Calculated properties

2H-molybdenum disulphide, (V_S + Nb_Mo) complex, polytype 2H, measured unit-cell dimensions, charge q = -1 by r²SCAN (remark: such values missed their lab check, which had only other elements) → initial-state contribution to the S 2p XPS binding-energy shift from the pristine crystal, averaged over 2 atoms 4.0 Å from the defect centre -0.37 eV, initial-state contribution to the Mo 3d XPS binding-energy shift from the pristine crystal, averaged over 2 atoms 4.1 Å from the defect centre -0.46 eV
zinc-blende ZnS (F-43m), vacancy of S next to a vacancy of S, charge -2 by r²SCAN (remark: such values missed their lab check, which had only other elements) → initial-state S 2p core-level binding energy shift relative to the pristine crystal for an atom 3.4 Å from the defect center -0.90 eV, initial-state contribution to the Zn 2p XPS binding-energy shift from the pristine crystal, averaged over 2 atoms 3.6 Å from the defect centre -0.65 eV, initial-state Zn 2p core-level binding energy shift relative to the pristine crystal for an atom 4.0 Å from the defect center -0.77 eV, initial-state contribution to the S 2p XPS binding-energy shift from the pristine crystal, averaged over 2 atoms 4.1 Å from the defect centre -0.71 eV, initial-state S 2p core-level binding energy shift relative to the pristine crystal for an atom 4.2 Å from the defect center -0.69 eV, initial-state ΔEB(S 2p) w.r.t. perfect crystal (avg. of 2 atoms at r = 4.9 Å from defect center, lower-valued of 2 site types at this r) -0.99 eV